{"formula": "near-interface Ga vacancy with added H in an amorphous SiO2/amorphous InGaZnO4 stack", "case": "2.6 angstroms inside the InGaZnO4 (amorphous) from interface 1", "xc": "HISS", "remark": "one site in one model; includes a wider rearrangement of the stack; the same calculation in HSE06 missed its lab check", "transition level above valence band of amorphous InGaZnO4 (+3/+2) [eV]": 1.16, "transition level above valence band of amorphous InGaZnO4 (+2/+1) [eV]": 1.61, "transition level above valence band of amorphous InGaZnO4 (0/-2) [eV]": 1.92}
{"formula": "an O vacancy near the interface of amorphous HfO2 on amorphous InGaZnO4", "case": "6.3 Å into the amorphous InGaZnO4 from interface 1", "xc": "HISS", "remark": "one site in one model; one charge is only metastable; the glass itself may hold the carrier; a nearby site is lower; a lower state of another sort isn't counted; a lower structure may be missing; the same calculation in HSE06 missed its lab check", "transition level above valence band of amorphous InGaZnO4 (+2/+1) [eV]": 3.77}
{"formula": "V_O with added N near the a-Al2O3/a-InGaZnO4 interface", "case": "1.5 angstroms inside the InGaZnO4 (amorphous) from interface 1", "xc": "r2SCAN meta-GGA", "remark": "one site in one model; a metastable level in HSE06; the glass itself may hold the carrier; includes a wider rearrangement of the stack; the same calculation in HSE06 missed its lab check", "transition level above valence band of amorphous InGaZnO4 (0/-1) [eV]": 0.83}